Compound; Space group; Case; Method; Remark; Result
ScZrN2; P4/mmm; -; rev-vdW-DF2; doubtful; DOS within ~0.4 eV of E_F 0.233 states/eV per atom
Ti4Ni7Ge6; Im-3m; Mn substituting for Ni (6-fold site), 1 in 14; HSE06; doubtful: it includes the strain energy of another functional's geometry; substitution energy 1.92 eV
HfZrS3Te; No. 10; Sb substituting for Hf (Sb(Hf)) (4-fold site), substitution level 1/4; r²SCAN+D3(BJ)-ATM; -; substitution energy 4.33 eV
Pd2AuSn4; No. 12; (110) face, film 7.5 angstroms in thickness; PBEsol; doubtful; DOS within ~0.2 eV of E_F 0.495 states/eV per atom
Ag2RhCl6; No. 148; atomically thin sheet, 2-layer; LDA; -; energy of cleavage 0.28 J/m^2
V3Mn2Al2; No. 166; neutral Mn-on-Al antisite defect (Mn(Al)), supercell size: 28 atoms; r²SCAN+rVV10; doubtful: the cells may be in different spin or electronic states, so their differences needn't come from the stated change; "electron spin polarization in an energy window around E_F 13.91 %; total magnetization of the cell 14.59 Bohr magnetons"
Ta2W2Mo; R-3m; (10-11) surface, 11.3 Å film; WC; -; DOS within ~0.2 eV of E_F 0.843 states/eV per atom
Mg3Y3Ir2Au; No. 189; -; HSE06; -; DOS within ~0.2 eV of E_F 0.499 states/eV per atom
NaLiZnO2; No. 156; K substituting for Na (K(Na)), substitution level 1/9; r2SCAN; -; "calculated largest gap near E_F 2.288 eV; calculated electronic gap between occupied and empty levels 2.288 eV"
ordered Si1.5Ge0.5C; No. 8; (010) face, film 7.8 angstroms in thickness; r2SCAN; -; workfunction 4.57 eV
RbGaPH; No. 156; -; MS1; doubtful; directionally averaged hole effective mass (harmonic mean) 0.332 mₑ
YMoN3; No. 40; (010) face, film 14.4 angstroms in thickness; PET-OMat-S (machine-learned potential); -; surface energy 0.90 J/m^2
SnSeTe; No. 12; (100) face, film 11.6 angstroms in thickness; optB86b-vdW; doubtful: the cell's symmetry or starting geometry may have kept it from a lower structure; DOS within ~0.2 eV of E_F 0.445 states/eV per atom
Fe5Si; P-3m1; (11-20) surface, 3.9 Å film; HSE12s; doubtful: it includes the strain energy of another functional's geometry; surface energy 1.67 J/m^2
Cr3Mn4; No. 139; (101) face, film 8.2 angstroms in thickness; HSEsol; -; workfunction 4.04 eV
SrCu2SiS4; I-42m; In substituting for Si, 1 in 4; r2SCAN; -; maximum local spin moment 0.066 Bohr magnetons